First-principles data

[rev-vdW-DF2] HfSi4CGe4 (R3m): ΔE_f = 0.28 eV/atom
[GGA-PBE] ordered Sc1.5Al1.5YN4 (Cm): effective mass of electrons = 0.46 mₑ
[GGA-PBE] HfGe2SiO8 (P3): ΔE_f = -2.19 eV/atom
[GGA-PBEsol] VNbO4 (Cmmm), at 4 GPa: volume per atom = 10.6 A^3/atom